DFT results

HfHTeBr (R3m, no. 160) | r2SCAN+rVV10 | energy per unit area required to peel a layer from the bulk 19.0 meV/Å^2 | exfoliation energy E_exf 55 meV atom⁻¹ | vacuum level difference between the two sides of the monolayer 0.95 eV | geometric thickness of one layer (without vdW radii) 3.83 Å
C4H6CuN8 (P21/c, no. 14) | r2SCAN+rVV10 | energy per unit area required to peel a layer from the bulk 16.6 meV/Å^2 | exfoliation energy E_exf 28 meV atom⁻¹ | ionization potential (IP) of the isolated layer 5.80 eV | electron affinity of the monolayer 3.85 eV
MnSn2I6 (P-31m, no. 162) | r2SCAN+U+rVV10 | energy per unit area required to peel a layer from the bulk 11.7 meV/Å^2 | exfoliation energy E_exf 65 meV atom⁻¹ | E_exf (lower-energy stacking) 12.0 meV/Å^2
TaPtSe5 (Cmcm) | r2SCAN+rVV10 | energy per unit area required to peel a layer from the bulk 19.6 meV/Å^2 | exfoliation energy E_exf 70 meV atom⁻¹ | Fermi-level DOS of the isolated layer 0.18 per eV per atom | single-layer work function Φ 5.57 eV | geometric thickness of one layer (without vdW radii) 3.94 Å
AuO (C2/m, no. 12) | r2SCAN+rVV10 | energy per unit area required to peel a layer from the bulk 33.3 meV/Å^2 | exfoliation energy E_exf 159 meV atom⁻¹ | ionization potential (IP) of the isolated layer 5.38 eV
LuSAt (Pmmn, no. 59) | r2SCAN+rVV10 | energy per unit area required to peel a layer from the bulk 13.6 meV/Å^2 | exfoliation energy E_exf 48 meV atom⁻¹ | ionization potential (IP) of the isolated layer 6.14 eV | electron affinity of the monolayer 3.47 eV
LiPH2Se2 (C2/m) | r2SCAN+rVV10 | energy per unit area required to peel a layer from the bulk 16.1 meV/Å^2 | exfoliation energy E_exf 47 meV atom⁻¹ | ionization potential (IP) of the isolated layer 5.38 eV | electron affinity of the monolayer 2.70 eV | geometric thickness of one layer (without vdW radii) 4.66 Å
C22H18CuN2O18Yb2 (P-1) | r2SCAN+rVV10 | energy per unit area required to peel a layer from the bulk 18.1 meV/Å^2 | exfoliation energy E_exf 25 meV atom⁻¹ | ionization potential (IP) of the isolated layer 5.42 eV
As3Se4 (C2/m) | r2SCAN+rVV10 | energy per unit area required to peel a layer from the bulk 19.8 meV/Å^2 | exfoliation energy E_exf 37 meV atom⁻¹ | Fermi-level DOS of the isolated layer 0.22 per eV per atom | single-layer work function Φ 4.71 eV | geometric thickness of one layer (without vdW radii) 9.46 Å
AgInP2Se6 (P-31c, no. 163) | r2SCAN+rVV10 | energy per unit area required to peel a layer from the bulk 17.2 meV/Å^2 | exfoliation energy E_exf 63 meV atom⁻¹ | ionization potential (IP) of the isolated layer 5.61 eV | electron affinity of the monolayer 4.28 eV
Pt2SnO6 (C2/m, no. 12) | r2SCAN+rVV10 | energy per unit area required to peel a layer from the bulk 27.4 meV/Å^2 | exfoliation energy E_exf 78 meV atom⁻¹ | E_exf (lower-energy stacking) 28.1 meV/Å^2
ZrGeTe3Se (Cmc21, no. 36) | r2SCAN+rVV10 | energy per unit area required to peel a layer from the bulk 23.6 meV/Å^2 | exfoliation energy E_exf 85 meV atom⁻¹ | ionization potential (IP) of the isolated layer 4.92 eV
MgMoTeO6 (P21212, no. 18) | r2SCAN+rVV10 | energy per unit area required to peel a layer from the bulk 32.3 meV/Å^2 | exfoliation energy E_exf 47 meV atom⁻¹ | ionization potential (IP) of the isolated layer 8.20 eV
InSbSeS2 (P21/m, no. 11) | r2SCAN+rVV10 | energy per unit area required to peel a layer from the bulk 28.8 meV/Å^2 | exfoliation energy E_exf 121 meV atom⁻¹ | ionization potential (IP) of the isolated layer 6.02 eV
Mg(BF4)2 (C2/m) | r2SCAN+rVV10 | energy per unit area required to peel a layer from the bulk 17.6 meV/Å^2 | exfoliation energy E_exf 36 meV atom⁻¹ | interlayer binding energy without relaxation of the isolated layer 23.7 meV/Å^2 | ionization potential (IP) of the isolated layer 11.16 eV
NiIrSe4 (C2/m) | r2SCAN+rVV10 | energy per unit area required to peel a layer from the bulk 38.4 meV/Å^2 | exfoliation energy E_exf 145 meV atom⁻¹ | E_exf (lower-energy stacking) 39.8 meV/Å^2 | Fermi-level DOS of the isolated layer 0.44 per eV per atom | single-layer work function Φ 5.43 eV